First-principles data

r²SCAN+rVV10 gives the band of the torsion of OH bonded to Si (one mode per cell) at the reacting site after the step O-H* + SiPh(OMe)3 → O-SiPh(OMe)2* + MeOH on hydroxylated (101) face of α-cristobalite SiO2 with 4.9 OH nm⁻² present as single silanols (cell area 1.6 nm²) (remark: such values missed their lab check in r2SCAN+rVV10; the product may have lower forms) an ω_harm of 829 cm⁻¹.

DFT-r2SCAN gives a Zn atom (bonded to 4 O; 3.41 Å from the defect) at interstitial H (charge -1; as H on metal; nearest metals Zn at 1.6 Å, In at 2.0 Å, In at 2.7 Å, Zn at 2.7 Å and Zn at 2.8 Å) in amorphous In-Zn-O with In:Zn = 1:1 (remark: such values missed their lab check; a learned potential made the glass; usually not the lowest form at this charge; includes a lasting rearrangement of the glass) a ⁶⁷Zn quadrupolar coupling constant C_Q of 13.6 MHz and an EFG tensor asymmetry of 0.80.

RPBE on r²SCAN geometries predicts that interstitial silicon (Si_i) diffusion in hexagonal TaB2 (P6/mmm, no. 191) (remark: not checked against measurements; a lower path may be missing) has a migration energy in the (001) plane of 3.50 eV, an upper-bound activation energy for migration in three dimensions of 3.65 eV, a solution energy at the highest saddle point, relative to bulk Si of 11.07 eV and a diffusion barrier between interstitial sites, excluding paths that rest on a host atom's site of 0.42 eV.

r²SCAN on r²SCAN+rVV10 geometries gives a Co atom (bonded to 5 C and Co, and to Al of the surface) of intact adsorbed dicobalt hexacarbonyl tert-butylacetylene on pristine α-Al2O3(0001) (adsorbate coverage of 0.73 per nm²) (remark: a bond of the surface opens) a Bader effective charge of cobalt in the ground state of 0.55 e.

PBE0-D3(BJ)//ωB97X-D3(BJ) gives the gas-phase dissociative ionization e⁻ + ZnH(SMe) → ZnH + SMe⁺ (rearranged) + 2 e⁻ (remark: not checked against measurements) a thermodynamic threshold (T = 0 K) of 11.27 eV.

HSE06 (partly with r²SCAN force constants) + T-matrix and Boltzmann transport predicts that a Co_Sn center in rutile SnO2 (P42/mnm, no. 136) (neutral defect, S = 1/2, directionally averaged) (remark: the same calculation in r2SCAN missed its lab check; leaves out scattering by the defect's spin or reorientation) has a number density of defects degrading the 300 K lattice thermal conductivity by 10% of 5.4e+19 per cm³ and a number density of defects degrading the 300 K lattice thermal conductivity by 50% of 8.9e+20 per cm³.

r²SCAN+rVV10 predicts that the reaction 1/2 O2(g) → O(surface) on Ge(111), with one Cl on each top Ge atom, after adsorbing 21.7 O per nm² (1.25 nm² cell) (remark: this method missed its lab check on metals; a rebuilt layer, which a real surface needn't reach) has an avg. reaction energy, zero to current coverage of -2.54 eV and an incremental reaction energy, averaged from 14.4 per nm² up to this coverage of -2.76 eV.

PBEsol on HSE06 geometries gives the B_Al-N_i complex in wurtzite AlN (P63mc, no. 186) (charge 0, spin 1/2, about Cs symmetry, nucleus: Al with 5 N at 1.86 to 2.28 Å, 2.28 Å from the atom with the most spin, mean of 2 alike) (remark: the isotropic part lacks core polarization) an isotropic hyperfine parameter a for ²⁷Al of 30.6 MHz and a ²⁷Al anisotropic hyperfine constant b (A∥ = a + 2b) of 2.93 MHz.

RPBE on rescaled PBEsol geometries gives the (11 9 -1) surface plane of cubic Rh (Fm-3m, no. 225) (non-reconstructed, misoriented from the (110) plane) (remark: not checked against measurements) a work function of 4.42 eV.

DFT-HSE06 predicts that the Ca_Hf-Ti_Hf complex in baddeleyite-type HfO2 (ground-state structure at each charge state q) (remark: not checked against measurements) has a minimum principal component of the elastic dipole tensor, charge state -2, Fermi level at the valence band maximum (positive for expansion) of -0.4 eV, a P2 (principal elastic dipole components ordered P1 ≤ P2 ≤ P3, positive = expansive), q = -2, EF = E_VBM of 4.3 eV and a maximum eigenvalue of the elastic dipole tensor Pij for q = -2 and EF = E_VBM (positive = expansive) of 14.3 eV.

HSE06 ΔSCF on r²SCAN+rVV10 geometries gives a C atom (in C11H19O2; bonded to H and 2 C) of reacted 2,2,6,6-tetramethyl-3,5-heptanedione (enol) (split into C11H19O2 (on Zr) and H (on O)) on (-111)-oriented monoclinic ZrO2 after surface hydroxylation (4.5 × 10¹⁴ OH/cm² in bridging sites) (adsorbate coverage of 0.56 per nm²) (remark: its lab check passed, but had no case like this; other products may be lower) a C 1s core-level binding energy (CLBE, from the surface's pre-adsorption vacuum level, aligned to one measured peak) of 288.94 eV.

r²SCAN+rVV10 gives the reaction H2O(g) → OH* + H* (dissociative adsorption; OH goes to the Ga atom and H to the P atom) at the two atoms of one dimer (bare Ga and bare P) on clean GaP(001)-2×4 with mixed dimers (2.36 nm² supercell) a change in the supercell dipole moment along the outward surface normal from the pre-reaction surface to the TS of 0.06 e Å and a surface-normal dipole change per cell (outward positive), from the surface before the step to the adsorbed products of -0.16 e Å.

HSE06 (relaxed in HSE06) predicts that an H atom trapped in an O vacancy in amorphous In-Ga-Sn-Zn oxide (In:Ga:Sn:Zn = 2:1:1:2) (remark: a learned potential made the glass; not checked against measurements; the RPA puts such levels lower in energy; some of its traps are shallow in r2SCAN, and may ionise in a larger cell; at some sites another trap is over 1 eV lower) has a σ[ε(+1/-1)], site-to-site of 0.29 eV and a standard deviation of the (+1/-1) charge transition level over sites, after any downhill hop in each charge state of 0.31 eV.

harmonic transition-state theory on RPBE//rev-vdW-DF2 predicts that HCOOH(ad) → HCOO(ad) + H(ad) on Cp/Ir(211) (Cp precoverage 1.6 × 10¹⁴ cm⁻²) (surface cell area 1.82 nm²) has a log10 of the forward rate constant in s⁻¹ at 200 °C of 13.0, a log10 of the forward rate constant in s⁻¹ at 300 °C of 13.1, a log10 of the forward rate constant in s⁻¹ at 400 °C of 13.1 and a log10(k_rev/s⁻¹) at 300 °C, per site at unit coverages of 2.2.

DFT-r2SCAN gives interstitial tin (Sn_i) diffusion in hexagonal V2AlC (P63/mmc, no. 194) a Sn magnetic moment in the lowest-energy configuration of 0 μB, a defect-induced volume change upon relaxation, lowest-energy state of 21.3 Å3, a nearest tin-vanadium separation in the lowest-energy state of 2.72 angstrom and a nearest tin-aluminum separation in the lowest-energy state of 2.94 angstrom.

DFT-r2SCAN predicts that an O atom (bonded to 2 Ga and 2 Zn; 3.04 Å from the defect) at interstitial H (charge -1; as H on metal; nearest metals Ga at 1.6 Å, Zn at 2.1 Å, Ga at 2.9 Å, Zn at 3.0 Å and Zn at 3.3 Å) in amorphous Ga-Zn oxide (Ga:Zn = 1:1) (remark: not checked against measurements; a learned potential made the glass; usually not the lowest form at this charge; without the cell's charged background, about 0.2 eV higher per unit of positive charge; with the core hole its sign may differ) has an initial-state O 1s core-level shift (CLS) from the mean O binding energy in the defect-free film of -0.01 eV and an initial-state chemical shift of the O 1s XPS binding energy from the same atom's defect-free value of -0.05 eV.

DFT-HSE06 gives an O vacancy with 2 F atoms added near the interface between HfO2 and Ge(001) (0.4 Å into the amorphous HfO2 from interface 1, the upper (001) face of germanium against HfO2) (remark: one site in one model; shallow levels aren't counted; includes a wider rearrangement of the stack) a charge state stable for all Fermi levels in the Ge band gap of 0.00 e.

binary-encounter-Bethe (BEB) theory on Hartree-Fock orbitals with an ωB97M-V threshold gives gaseous AsN (name: arsenic mononitride) (remark: not checked against measurements) a Maxwellian EII rate coefficient at kT_e = 2 eV of 1.6e-16 m³/s, a Maxwellian EII rate coefficient at kT_e = 3 eV of 1.4e-15 m³/s and a Maxwellian EII rate coefficient at kT_e = 5 eV of 8.9e-15 m³/s.

DFT-r2SCAN gives a Ga atom (bonded to 5 O; 3.22 Å from the defect) at interstitial H (charge -1; as H on metal; nearest metals Ga at 1.8 Å, In at 1.9 Å, Ga at 2.2 Å, Ga at 3.2 Å and Ga at 3.3 Å) in amorphous In-Ga-Zn oxide (In:Ga:Zn = 1:4:1) (remark: such values missed their lab check; a learned potential made the glass; usually not the lowest form at this charge; includes a lasting rearrangement of the glass) a ⁷¹Ga quadrupole coupling C_Q (eQV_zz/h) of -15.0 MHz and an EFG tensor asymmetry of 0.52.

PBEsol on r²SCAN+rVV10 geometries gives anatase TiO2 with 1 In for Ti and 1 F for O in 16 formula units (lowest arrangement found, stress-free, space group Pmm2, the ideal anatase cell's axes a ≤ b) (remark: this method missed its lab check) an a-axis high-frequency permittivity ε∞ of 6.33, an ε∞ along b of 6.59 and an ε∞ along c of 6.01.

rev-vdW-DF2 gives the reaction Mo(NH3)(CO)4* → Mo(NH2)(CO)4* + H* on Mo/N-terminated β-Mo2N(001) (remark: this method missed its lab check) a forward activation barrier from the adsorbed reactant of 1.12 eV.

ωB97M-V/SMD//B3LYP-D4 predicts that the aqueous cleavage of the Zr-O bond of ZrF3-OZr(OH)3 (a cluster model of ZrO2) by H3PO4 (3 further explicit waters, etchant at 1 mol/L, a path on which the metal first binds the new group) (remark: this method missed its lab check; the metal has fewer neighbors than in many solids, so may react far more easily than its film; the metal may hold too few waters; ωB97M-V's barriers on metals are below measured ones; forms with a further bridge, which can be much lower, were left out) has a continuum solvation contribution to the Gibbs energy of activation at 25 °C of -106.1 kJ/mol, a zero-point energy contribution to the Gibbs free energy of activation at 25 °C of -3.9 kJ/mol and an entropy term (-TΔS) of the free energy barrier at 25 °C of -0.8 kJ/mol.

optB88-vdW//rev-vdW-DF2 predicts that the reaction SiClI2* → SiClI* + I* on Mo/Si-terminated tetragonal MoSi2(110) (remark: not checked against measurements) has a reaction energy with each species adsorbed separately of -0.12 eV.

HISS predicts that substitutional chlorine on the carbon site adjacent to substitutional vanadium on the silicon site in 4H-SiC (on the quasi-cubic site of C and the quasi-cubic site of Si, net spin 2 μB at charge +2 and 3 μB at charge +1) (remark: the spin is unsure; such values missed their lab check) has a FWHM at 0 K of the luminescence from hole capture by a centre of charge +1 of 0.48 eV.

PBEsol ΔSCF on HSE06 geometries predicts that an O atom (bonded to 2 Si at 1.62 Å with an angle of 128°; 2.5 Å from the defect's centre; 3.6 Å into the amorphous SiO2 from the interface) at interstitial H (charge 0; spin moment 1 μB; 1.8 Å into the amorphous SiO2 from the interface) in a stack of SiO2/Si0.5Ge0.5(001) strained to Si (remark: atoms' shifts narrowly missed their lab check; one small model of the interface; the alloy is an ordered stand-in) has an O 1s initial-state shift with respect to the average binding energy in the interior of the amorphous SiO2 without the defect of -0.10 eV and a ΔBE(O 1s), final-state component, w.r.t. avg. BE inside defect-free a-SiO2 of -0.33 eV.

DFT-r2SCAN gives a Zn atom (bonded to 3 O and 1 H; to 4 O without the defect; 1.77 Å from the defect) at an O vacancy holding two H (charge +2; as one H on metal and a hydroxyl; the missing O was bonded to 1 In, 1 Ga and 1 Zn; nearest metals Zn at 1.9 Å, Ga at 2.1 Å, In at 2.9 Å, Ga at 3.3 Å and Ga at 3.3 Å) in amorphous In-Ga-Zn oxide (In:Ga:Zn = 1:2:1) (remark: such values missed their lab check; a learned potential made the glass) a ⁶⁷Zn quadrupolar coupling constant C_Q of 14.4 MHz and an EFG tensor asymmetry of 0.84.

DFT-HSE06 predicts that the oxygen-vacancy–hydrogen complex near the interface of SiO2-capped polar GaN (GaN(0001)/a-SiO2, Ga face, interface 1, distance 5.8 Å into a-SiO2) (remark: one site in one model; the passivant doesn't stay bonded at the defect; the defect moves or rebonds away from this site; not checked against measurements) has a binding energy relative to an isolated H atom (positive if bound) with the Fermi level at the valence band maximum of GaN of 4.94 eV and an energy gain on capture of a neutral H atom from vacuum (Fermi level at the centre of the GaN gap, positive if exothermic) of 3.33 eV.

HSE06 on r²SCAN geometries gives an O atom (bonded to 2 In, 1 Ga and 1 Zn; 3.16 Å from the defect) at interstitial H (charge -1; as a hydroxyl; nearest metals In at 2.4 Å, Ga at 2.5 Å, In at 2.5 Å, In at 2.6 Å and Zn at 2.7 Å) in amorphous 4:1:1 indium-gallium-zinc oxide (remark: such values missed their lab check; a learned potential made the glass; it may ionize in a larger cell; metals trap two of the electrons, and in HSE06 such forms are almost never as stable as charge +1; includes a lasting rearrangement of the glass) a C_Q (e²qQ/h) of ¹⁷O of 1.73 MHz.

HISS gives N substituting for Si near the interface between Si3N4 and Si(001) (9.0 Å from interface 2 on the Si side) (remark: one site in one model; the same calculation in HSE06 missed its lab check) an Et − Ev (+1/0), Si of 0.14 eV and an Et − Ev (0/-1), Si of 1.19 eV.

r²SCAN+rVV10 predicts that the reaction H2O(g) → OH* + H* (dissociative adsorption) at facing atoms of two dimer rows (bare Si and bare Si) on (2×1) Si(001) at zero adsorbate coverage (2.36 nm² supercell) (remark: a state with two lone dangling bonds may have a lower, spin-polarized form) has a d_O–Si (newly formed bond, final state) of 1.65 angstrom and a d_H–Si (newly formed bond, final state) of 1.49 angstrom.

binary-encounter-Bethe (BEB) theory on G0W0 levels//ωB97X-D3(BJ) gives gaseous Al(vinyl)3 (name: trivinylaluminium) (remark: not checked against measurements) a total cross section for ionization by electron impact at 12 eV of 1.16 Å², a total cross section for ionization by electron impact at 15 eV of 3.52 Å², a total cross section for ionization by electron impact at 20 eV of 7.88 Å², a total cross section for ionization by electron impact at 30 eV of 14.0 Å², a total cross section for ionization by electron impact at 50 eV of 18.5 Å² and a total cross section for ionization by electron impact at 70 eV of 19.1 Å².

BEEF-vdW on rev-vdW-DF2 geometries gives an ordered monolayer of the phosphonic acid C8H19O3P (R-PO(OH)2 → RPO3H* + H*, R = octyl, H* on a surface anion) on clean MgO(100) surface (remark: this kind of calculation missed its lab check; at one density or more, protons moved, so the layer isn't quite the equation's product; at one density or more, the molecules pull a cation off the surface, and may etch it) a surface coverage that minimizes the energy per molecule (out of 3.25, 3.79 and 4.55) of 4.55 molecules/nm².